a-SiO2 with 4.1 OH/nm², etch step (*O)SiF3 + HF(g) → *OH + SiF4(g) (HF breaking the last Si-O back bond; once the site has reacted with 1 HF), at a site where one Si atom starts bonded to F at 1.56, F at 1.57, F at 1.57, O at 1.59 Å, 1.45 nm² cell / r2SCAN+rVV10 (remark: one patch of a glass that a learned potential made; one site of one small amorphous model; the surface is metastable, as it has a lower form) / zero-point correction to the adsorption energy before reaction 0.08 eV / zero-point correction to the reaction energy (from the separated reactants to the separated products) 0.06 eV